crystal & symmetry & case & method & remark & E$_{surf}$ [J/m²] \\
\hline
Fe3Pt2Ni & P4/mmm & (110) surface, 3.7 Å film & PET-OMat-S (machine-learned potential) & - & 2.18 \\
(010) NbCo$_{6}$Al$_{5}$ surface & Cmmm, No. 65 & 12.2 Å thick layer & SevenNet-l3i5 (machine-learned potential) & - & 1.80 \\
(010) InAl$_{2}$B$_{2}$As$_{5}$ surface & Cm, No. 8 & 3.8 Å thick layer & SevenNet-0+D3(BJ) (machine-learned potential) & - & 0.63 \\
(10$\bar{1}$0) wurtzite boron monophosphide surface & - & 8.3 Å thick layer & PBEsol & - & 1.67 \\
(110) WIr$_{2}$In surface & P4/mmm, No. 123 & 4.0 Å thick layer & PBEsol & - & 2.50 \\
(11$\bar{2}$0) CaSb surface & R3m, No. 160 & 4.8 Å thick layer & r²SCAN+SOC & doubtful: it includes the strain energy of another functional's geometry & 0.67 \\
(100) Au$_{3}$Ag$_{6}$In$_{2}$ surface & C2/m, No. 12 & 8.7 Å thick layer & PET-OMAD-S (machine-learned potential) & - & 1.12 \\
LiSeAsS & Cm & (010) surface, 13.2 Å film & optB88-vdW & doubtful: it includes the strain energy of another functional's geometry & 0.34 \\
(0001) Mg$_{2}$CuAl surface & P6$_{3}$/mmc, No. 194 & 12.6 Å thick layer & HSE06 & doubtful: it includes the strain energy of another functional's geometry & 0.79 \\
(110) TaAu$_{2}$Cu surface & P4mm, No. 99 & 8.1 Å thick layer & PBEsol & - & 1.82 \\
Sr4CaO5 & I4/m & (001) surface, 10.1 Å film & r2SCAN & - & 0.63 \\
(001) NbIr$_{2}$ surface & I4$_{1}$/amd, No. 141 & 18.0 Å thick layer & LDA (VWN) & doubtful: it includes the strain energy of another functional's geometry & 3.32 \\
(110) VWGeSi$_{3}$ surface & P4mm, No. 99 & 4.5 Å thick layer & r²SCAN+SOC & doubtful: it includes the strain energy of another functional's geometry & 1.96 \\
(110) Co$_{2}$NiAl$_{3}$ surface & P4/mmm, No. 123 & 8.0 Å thick layer & MACE-MPA-0 (machine-learned potential) & - & 1.90 \\
(001) NaCl-type potassium bromide surface & - & 16.4 Å thick layer & PBEsol & - & 0.12 \\
(001) In$_{2}$S$_{2}$Se surface & C2/c, No. 15 & 6.0 Å thick layer & TM & doubtful: it includes the strain energy of another functional's geometry & 0.36 \\
(100) CsBi$_{2}$F$_{7}$ surface & Cmmm, No. 65 & 10.9 Å thick layer & HISS & doubtful: it includes the strain energy of another functional's geometry & 0.24 \\
(101) Sc$_{2}$HfRu$_{3}$ surface & P4/mmm, No. 123 & 6.0 Å thick layer & PBEsol & - & 2.55 \\
(11$\bar{2}$0) CaCu$_{2}$Al surface & R3m, No. 160 & 8.3 Å thick layer & rev-vdW-DF2 & doubtful: it includes the strain energy of another functional's geometry & 1.17 \\
(10$\bar{1}$1) YFe$_{6}$Si$_{6}$ surface & P6/mmm, No. 191 & 3.7 Å thick layer & r²SCAN+rVV10 & doubtful: it includes the strain energy of another functional's geometry & 2.11 \\
(010) MgCdZnTe$_{3}$ surface & Imm2, No. 44 & 4.5 Å thick layer & PBEsol & - & 0.27 \\
(110) ScZr$_{4}$In$_{5}$ surface & P4/mmm, No. 123 & 8.8 Å thick layer & r2SCAN & - & 1.29 \\
(110) Co$_{8}$Si surface & I4/mmm, No. 139 & 5.2 Å thick layer & r2SCAN & - & 2.50 \\
(110) Mg$_{3}$Pb$_{4}$Se$_{7}$ surface & C2/m, No. 12 & 8.0 Å thick layer & r2SCAN & - & 0.32 \\
(110) MgPdAu$_{6}$ surface & Fmmm, No. 69 & 4.7 Å thick layer & PET-OMAD-S (machine-learned potential) & - & 1.01 \\
SrCu2Si2 & I4/mmm & (100) surface, 8.3 Å film & SOGGA & doubtful: it includes the strain energy of another functional's geometry & 1.33 \\
InAl2NP2 & I-4m2 & (100) surface, 9.4 Å film & r²SCAN+SOC & - & 0.74 \\
(110) Co$_{2}$CuAl$_{3}$ surface & P4/mmm, No. 123 & 8.0 Å thick layer & r2SCAN & - & 2.04 \\
SrIrGaO6 & P312 & (11-20) surface, 5.1 Å film & PBEsol & - & 0.65 \\
(11$\bar{2}$0) Pt$_{2}$Ga$_{2}$Al surface & P$\bar{3}$m1, No. 164 & 12.7 Å thick layer & PET-OMAD-S (machine-learned potential) & - & 1.18 \\
(100) LaAgSb$_{2}$ surface & P4/nmm, No. 129 & 6.6 Å thick layer & r2SCAN & - & 0.99 \\
TiPtAu & P4/nmm & (001) surface, 8.5 Å film & r2SCAN & - & 1.77 \\